r2SCAN run on Mn2GaCr3Se8 (space group R-3m) finished: shear modulus = 29.9 GPa, Young's modulus = 78.7 GPa, Poisson ratio = 0.32, density = 5.27 g/cm³, hydrostatic bulk modulus = 71.9 GPa, universal anisotropy index = 0.46